Computed values

[r2SCAN meta-GGA] SiC in P6_3mc, Ga dopant on the Si sublattice at the C core of the 30° Shockley partial on the basal plane, 4H polytype, Burgers vector 1/3⟨1-100⟩, line along ⟨11-20⟩, glide plane (0001), core structure: glide set, with its core atoms paired along the line, one defect per 12.3 Å of line (remark: not checked against measurements): transition level above the bulk valence band (0/-1, at the core) = 0.56 eV, transition level above the bulk valence band (0/-1, in the bulk) = 0.13 eV
[r2SCAN meta-GGA] Si in Fd-3m, Co_i at the Lomer dislocation, Burgers vector 1/2⟨110⟩, line along ⟨110⟩, glide plane (001), core structure: 5/7 ring, one defect per 15.4 Å of line (remark: not checked against measurements; the crystal between the cell's cores is strongly sheared): transition level above the bulk valence band (+1/0, at the core) = 0.27 eV, transition level above the bulk valence band (+1/0, in the bulk) = 0.55 eV
[r2SCAN meta-GGA] GaAs in F-43m, substitutional Cr on the Ga site at the As-core 90° Shockley partial, Burgers vector 1/6⟨112⟩, line along ⟨110⟩, glide plane (111), core structure: glide set, with the double-period reconstruction, one defect per 16.0 Å of line (remark: not checked against measurements; includes the potential of a charged line, which depends on the cell): transition level above the bulk valence band (-1/-2, at the core) = 0.67 eV